When the WSi<sub>3</sub>C<sub>4</sub> (010) surface [Cm] (d<sub>slab</sub> = 4.6 Å) is calculated with r2SCAN meta-GGA, the calculated E<sub>g</sub> (direct) is 0.294 eV.
We ran HISS on V<sub>2</sub>Ru<sub>2</sub>Ga [Cmcm] and found that its N(E) within ~0.2 eV of E<sub>F</sub> is 0.283 states/eV per atom.
We ran PBE0 on Ge4Sn4SeS3Te4 [Pm] (remark: doubtful) and found that its calculated electronic band gap is 1.03 eV.
We ran DFT (PBEsol) on Ta4GaB [P4/mcc] and found that its formation enthalpy is -0.46 eV per atom.
We ran r2SCAN+D3(BJ) on a neutral Ca vacancy (V<sub>Ca</sub>) (site 1 of 3) in Ca<sub>5</sub>Mg<sub>4</sub>Al [P4/mmm] (40-atom cell, chemical potentials of the pure elements) (remark: doubtful) and found that its formation enthalpy is 1.45 eV.
When vanadium replacing Hf in CaLa<sub>2</sub>HfO<sub>6</sub> [R3] (1 out of 4) is calculated with TASK, the total spin moment m<sub>s</sub> of the cell is 1 μB and the maximum site-projected spin moment is 1.048 μB.
We ran r2SCAN+rVV10 on SnPb<sub>5</sub>O<sub>8</sub> [P-1] and found that its ρ is 8.596 g/cm^3, its average nearest-neighbor distance ⟨d<sub>NN</sub>⟩ is 2.133 Å, its cell length a is 5.181 Å, its cell length b is 5.803 Å, its lattice constant c is 8.318 Å and its average distance from Sn to its 3 nearest neighbors is 2.062 Å.
We ran DFT-LDA on neutral interstitial C (C<sub>i</sub>) in Ca<sub>3</sub>Pd<sub>2</sub>Au [Cmmm] (24-atom cell, chemical potentials of the pure elements) (remark: doubtful: it includes the strain energy of another functional's geometry) and found that its formation enthalpy is 1.76 eV.
We ran HSE06 hybrid DFT on the RuCo<sub>3</sub> (11-20) surface [P-6m2] (d<sub>slab</sub> = 3.8 Å) and found that its N(E) within ~0.2 eV of E<sub>F</sub> is 0.216 states/eV per atom, its spin polarization around the Fermi energy is 27.96 % and its maximum site-projected spin moment is 2.175 μB.
We ran r2SCAN meta-GGA on ScIn<sub>3</sub>Bi<sub>2</sub>O<sub>4</sub> [Amm2] and found that its volume per atom is 18.8 Å³ per atom.
When Sr<sub>2</sub>ScAg<sub>4</sub>Ge<sub>3</sub> [P-4m2] is calculated with r2SCAN meta-GGA, the N(E) within ~0.4 eV of E<sub>F</sub> is 0.434 states/eV per atom.
When Pt<sub>2</sub>Cu<sub>5</sub>Ge [Pbam] is calculated with HSEsol, the N(E) within ~0.4 eV of E<sub>F</sub> is 0.262 states/eV per atom.
When Fe substituting for Al in Nb4AlC3 [P63/mmc] (25% Fe) is calculated with DFT (PBEsol), the N(E) within ~0.4 eV of E<sub>F</sub> is 0.366 states/eV per atom, the spin polarization around the Fermi energy is -5.95 %, the total spin moment m<sub>s</sub> of the cell is 1.334 μB and the maximum site-projected spin moment is 1.538 μB.
When kermesite (Sb2OS2) [P-1] is calculated with BLYP+D3, the electron effective mass m* is 0.42 m_e.
When the Co<sub>8</sub>Al (001) surface [I4/mmm] (d<sub>slab</sub> = 7.0 Å) is calculated with HSE06 hybrid DFT (remark: doubtful: the cells may be in different spin or electronic states, so their differences needn't come from the stated change), the total magnetic moment per atom is 1.60 μ_B/atom.
We ran r2SCAN meta-GGA on YSc<sub>2</sub>Ag<sub>3</sub>S<sub>6</sub> [P31m] and found that its volume per atom is 21.6 Å³ per atom.
We ran BEEF-vdW on the Zr<sub>2</sub>PdSe<sub>6</sub> (001) surface [C2/m] (d<sub>slab</sub> = 10.1 Å) and found that its N(E) within ~0.2 eV of E<sub>F</sub> is 0.662 states/eV per atom.
When Ti3VRu8Ni4 [I4/mmm] is calculated with PET-OMat-S (machine-learned potential), the shear sound speed (polycrystalline) is 3.167 km s⁻¹ and the Debye characteristic temperature from elastic data is 445.6 K.
When a neutral Rh vacancy (Vac<sub>Rh</sub>) in V<sub>6</sub>RhGa [Pm-3] (32-atom simulation cell) is calculated with DFT (PBEsol), the N(E) within ~0.4 eV of E<sub>F</sub> is 1.181 states/eV per atom.
We ran SevenNet-l3i5 (machine-learned potential) on Sc<sub>4</sub>WRu<sub>5</sub> [P4/mmm] and found that its formation enthalpy is -0.51 eV per atom.
When Mn<sub>8</sub>FeNi<sub>3</sub>As<sub>4</sub> [P-43m] is calculated with optPBE-vdW (remark: doubtful: it includes the strain energy of another functional's geometry), the formation enthalpy is 0.04 eV per atom.
When the (10-10) surface of SrZnO2 [P3121] (11.4 Å film) is calculated with HSE06 hybrid DFT, the γ<sub>surf</sub> is 0.97 J m-2.
We ran r2SCAN meta-GGA on the Y<sub>5</sub>P<sub>4</sub>Sb (11-20) surface [R-3m] (d<sub>slab</sub> = 6.0 Å) and found that its γ<sub>surf</sub> is 1.55 J m-2.
When the Pt<sub>2</sub>Ni<sub>5</sub> (100) surface [C2/m] (d<sub>slab</sub> = 7.9 Å) is calculated with MEAM (force field), the γ<sub>surf</sub> is 2.48 J m-2.